Computed values

Task: estimate the HSE06 result for tetragonal Bi$_{2}$ClInO$_{2}$S$_{2}$ [#107].
Answer: computed band-gap energy 1.53 eV

Task: estimate the r2SCAN result for cubic O$_{3}$RuSr [#221].
Answer: computed band-gap energy 0.00 eV
In the lab, O3RuSr (phase not stated) shows a band gap of 0 eV (metallic, no gap).

Task: estimate the r2SCAN result for orthorhombic MgO$_{4}$Pt$_{3}$ [#65].
Answer: formation energy per atom -1.01 eV/atom

Task: estimate the r2SCAN result for Ca3Ni4B4N3 [I4/mmm].
Answer: G 84 GPa and Young's modulus (Y) 212 GPa

Q: What does r2SCAN give for the (101) surface of Ca3TbAlTi3O12 [Pc]?
A: The surface formation energy is 1.41 J/m².

Q: What does r2SCAN give for monoclinic Mo$_{2}$N$_{5}$Y [#15]?
A: The net magnetic moment μ is 0.00 Bohr magnetons per atom.

Q: What does r2SCAN give for monoclinic C$_{3}$Mo$_{2}$Nb$_{2}$ [#12]?
A: The cell volume per atom is 12.1 Å^3/atom.

Q: What does r2SCAN+rVV10 give for trigonal S$_{3}$Sn [#152]?
A: The cell volume per atom is 34.5 Å^3/atom.

Task: estimate the r2SCAN+U result for the (110) facet of orthorhombic F$_{13}$Fe$_{3}$Mn$_{2}$ [#65] (remark: may be polar).
Answer: surface formation energy 0.48 J/m²

Q: What does evGW0 from r2SCAN give for rhombohedral AlB$_{2}$InO$_{6}$ [#155]?
A: The lowest direct quasiparticle bandgap at the evGW₀ level is 7.31 eV.

Task: estimate the r2SCAN result for tetragonal Ba$_{2}$Mo$_{2}$N$_{4}$Sn [#139].
Answer: maximum local moment m$_{max}$ 0.37 μB, μ_0M_s 0.12 T, abs(P(E$_{F}$)) 10 % and energy change from FM to the most stable non-FM ordering 6 meV per magnetic atom

Q: What does derived from the RPA on formation and cohesion (on r2SCAN's orbitals) give for rhombohedral LiO$_{2}$Sc [#166]?
A: The E$_{form}$(RPA) normalised by the number of O atoms is -6.47 eV.

Q: What does r2SCAN give for orthorhombic Fe$_{2}$Rh [#65]?
A: The formation energy per atom is -0.20 eV/atom.

Q: What does r2SCAN+rVV10 give for Ge2SeS [P21/m]?
A: The G is 22 GPa and the Young's modulus (Y) is 52 GPa.

Task: estimate the r2SCAN+rVV10 result for triclinic Au$_{4}$FP$_{2}$Y [#1].
Answer: formation energy per atom -0.96 eV/atom

Task: estimate the G0W0 with spin-orbit coupling result for tetragonal KSbSr [#129].
Answer: computed band-gap energy 2.22 eV